DFT results

[SCAN+rVV10] Ag5Al4 [P-1] (remark: doubtful: it includes the strain energy of another functional's geometry): formation energy per atom = -0.10 eV per atom